Task: estimate the LC-ωPBE-D3(BJ)/SMD//B3LYP-D4 result for the aqueous cleavage of the Si-O bond of Si(OH)3-OB(OH)3⁻ (a cluster model of borosilicate glass) by HF with H3PO4 (associative reaction path, 1 M etchant as a preformed complex, 3 added explicit waters) (remark: this method missed its lab check).
Answer: effective activation Gibbs energy at 25 °C (maximum rise above the lowest preceding minimum, reactants included) 60.0 kJ/mol and decadic logarithm of the Eyring–Polanyi rate per bond in s⁻¹ at 25 °C with the pre-formed etchant complex at 1 mol dm⁻³ 2.3

Task: estimate the LC-ωPBE-D3(BJ)/SMD//B3LYP-D4 result for the aqueous cleavage of the Ti-O bond of Ti(OH)3-OTi(OH)3 (a cluster model of TiO2) by HBr (3 further explicit waters, etchant at 1 mol/L, its parts already together, a path on which the metal first binds the new group) (remark: this method missed its lab check; rough, as its top isn't a saddle; the metal has fewer neighbors than in many solids, so may react far more easily than its film; the metal may hold too few waters; ωB97M-V's barriers on metals are below measured ones; forms with a further bridge, which can be much lower, were left out).
Answer: effective activation Gibbs energy at 25 °C (maximum rise above the lowest preceding minimum, reactants included) 44.2 kJ/mol and decadic logarithm of the Eyring–Polanyi rate per bond in s⁻¹ at 25 °C with the pre-formed etchant complex at 1 mol dm⁻³ 5.1

Task: estimate the r2SCAN-D4/SMD//B3LYP-D4 result for the aqueous cleavage of the Ge-Ge bond of GeH2(GeH3)-GeH3 (a cluster model of germanium) by F⁻ (6 further explicit waters, etchant at 1 mol/L, direct path with no adduct) (remark: this method missed its lab check; ωB97M-V's barriers for Ge and SiGe are far above those from measured etch rates).
Answer: effective activation Gibbs energy at 25 °C (maximum rise above the lowest preceding minimum, reactants included) 141.9 kJ/mol and log10 of the reaction rate per bond in 1/s from the Eyring equation at 25 °C with 1 M etchant -12.1

Q: What does ωB97M-V/SMD//B3LYP-D4 give for neutral hydrolysis in water of the Si–C linkage in Si(OH)3–CF3 (cluster model of a low-k film as made or after plasma exposure) (model with 3 extra explicit waters, reacting associatively in pure water) (remark: this method missed its lab check)?
A: The effective activation Gibbs energy at 25 °C (maximum rise above the lowest preceding minimum, reactants included) is 91.7 kJ/mol and the log10 of the per-bond transition state theory rate in s⁻¹ at 25 °C in pure H2O is -3.3.

Q: What does LC-ωPBE-D3(BJ)/SMD//B3LYP-D4 give for acid hydrolysis of the Ge–O bond in the GeO2 cluster model Ge(OH)3-OGe(OH)3 by aqueous H3O⁺ (6 additional explicit water molecules, 1 M etchant, associative mechanism) (remark: this method missed its lab check; probably too high, as the hydronium must stay beside the bond)?
A: The effective activation Gibbs energy at 25 °C (maximum rise above the lowest preceding minimum, reactants included) is 48.7 kJ/mol and the log10 of the reaction rate per bond in 1/s from the Eyring equation at 25 °C with 1 M etchant is 4.3.

Task: estimate the PBE0-D3(BJ)/SMD//B3LYP-D4 result for the aqueous cleavage of the Si-N bond of Si(OSiH3)2(NH2)-NHSiH3 (a cluster model of silicon oxynitride) by HO2⁻ (keeping its O-O bond) (3 further explicit waters, etchant at 1 mol/L, associative path) (remark: this method missed its lab check; probably overstates the barrier, as another protonated group would leave first; ωB97M-V's Si-N barriers are far below those from measured etch rates).
Answer: Δ‡G at 25 °C (greatest increase from the reactants or any preceding local minimum, counting those off the path) 42.8 kJ/mol and log10 of the reaction rate per bond in 1/s from the Eyring equation at 25 °C with 1 M etchant 5.3

Q: What does ωB97M-V/C-PCM//B3LYP-D4 give for the aqueous cleavage of the Ge-O bond of Ge(OH)3-OSiH3 (a cluster model of SiGe's oxide) by H3PO4 (1 further explicit water, etchant at 1 mol/L, an alternative to the lowest path found, associative path) (remark: this method missed its lab check)?
A: The effective activation Gibbs energy at 25 °C (maximum rise above the lowest preceding minimum, reactants included) is 50.5 kJ/mol.

Q: What does ωB97M-V/C-PCM//B3LYP-D4 give for the aqueous cleavage of the Ge-O bond of Ge(OH)3-OGe(OH)3 (a cluster model of GeO2) by H3PO4 (2 further explicit waters, etchant at 1 mol/L, an alternative to the lowest path found, associative path) (remark: this method missed its lab check)?
A: The effective activation Gibbs energy at 25 °C (maximum rise above the lowest preceding minimum, reactants included) is 46.9 kJ/mol.

Q: What does ωB97M-V/C-PCM//B3LYP-D4 give for the aqueous cleavage of the Ti-N bond of Ti(OH)3-NHTi(OH)3 (a cluster model of the oxidised surface of a nitride of Ti) by two HF (extra explicit H2O: 3, etchant: 1 mol/L, preassociated, pathway: metal binds incoming ligand first) (remark: this method missed its lab check; the metal has fewer neighbors than in many solids, so may react far more easily than its film; the metal may hold too few waters; ωB97M-V's barriers on metals are below measured ones; forms with a further bridge, which can be much lower, were left out)?
A: The effective activation Gibbs energy at 25 °C (maximum rise above the lowest preceding minimum, reactants included) is 26.8 kJ/mol and the decadic logarithm of the Eyring–Polanyi rate per bond in s⁻¹ at 25 °C with the pre-formed etchant complex at 1 mol dm⁻³ is 8.1.

Task: estimate the ωB97M-V/C-PCM//B3LYP-D4 result for H3PO4-induced splitting of Si(OSiH3)2F-OSiH3 (SiO2 model cluster) at its Si–O bond with H3O⁺ as co-reactant under aqueous conditions (associative reaction path, 1 M etchant as a preformed complex, 3 added explicit waters) (remark: this method missed its lab check).
Answer: effective activation Gibbs energy at 25 °C (maximum rise above the lowest preceding minimum, reactants included) 80.3 kJ/mol and decadic logarithm of the Eyring–Polanyi rate per bond in s⁻¹ at 25 °C with the pre-formed etchant complex at 1 mol dm⁻³ -1.3

Task: estimate the r2SCAN-D4/SMD//B3LYP-D4 result for the aqueous cleavage of the Si-H bond of Si(CH3)3-H (a cluster model of hydrogen-rich SiC or SiCO) by F⁻ (plus 3 explicit H2O, etchant conc. 1 M, proceeding associatively on a path other than the lowest found) (remark: this method missed its lab check).
Answer: effective activation Gibbs energy at 25 °C (maximum rise above the lowest preceding minimum, reactants included) 101.8 kJ/mol

Task: estimate the LC-ωPBE-D3(BJ)/SMD//B3LYP-D4 result for the reaction of the F⁻ anion with Hf(OH)3–OHf(OH)3 (model compound for HfO2) that cleaves the Hf–O linkage in water (2 addl. explicit H2O, 1 M etchant, alt. path (not lowest found), ligand association at the metal first) (remark: this method missed its lab check; the metal has fewer neighbors than in many solids, so may react far more easily than its film; the metal may hold too few waters; ωB97M-V's barriers on metals are below measured ones; forms with a further bridge, which can be much lower, were left out).
Answer: effective activation Gibbs energy at 25 °C (maximum rise above the lowest preceding minimum, reactants included) 55.2 kJ/mol